First-principles data

compound	space group	case	method	result
GdPdCu$_{4}$	F$\bar{4}$3m, no. 216	-	r2SCAN	V/N 14.5 Å³/atom
ScHf$_{4}$N$_{5}$	R$\bar{3}$m, no. 166	fluorine interstitial	PBEsol	E$_{b}$ of one added F atom 0.31 eV; change in cell volume induced by one extra fluorine atom 11.2 Å^3; change in the cell's net magnetic moment due to a single fluorine interstitial 0.00 μB